Computed values

When one impact of a neutral 25 eV Ar atom on H-terminated Si(111) with 7.8 H per nm² replaced by Cl (incident along the surface normal, on a trajectory passing 1.72 Å from the Cl atom 2.1 Å above the top and 1.72 Å from the Si atom at the top, substrate at 0 K, depth measured down from the topmost host atom, negative above it) is calculated with r²SCAN molecular dynamics (remark: one trajectory, not a mean), the projectile depth position (t = 32.9 fs) is -2.12 Å, the projectile depth position (t = 40.5 fs) is -1.49 Å, the projectile depth position (t = 79.9 fs) is 1.00 Å, the projectile depth position (t = 196.3 fs) is 1.97 Å, the projectile depth position (t = 361.3 fs) is 0.95 Å and the projectile depth position (t = 529.3 fs) is 1.82 Å.